Simulation summary

[HSE06 hybrid DFT] monoclinic Zr3O5 (C2/c) (remark: doubtful: it includes the strain energy of another functional's geometry): formation energy = -3.2 eV/atom
[SevenNet-0 (machine-learned potential)] cubic Pb2TiBaO6 (F-43m): formation energy = -2.0 eV/atom
[rev-vdW-DF2] rhombohedral HfAg2Cl6 (R-3): formation energy = -1.4 eV/atom
[DFT (PBEsol)] hexagonal AgCu2 (P63/mmc): formation energy = 0.2 eV/atom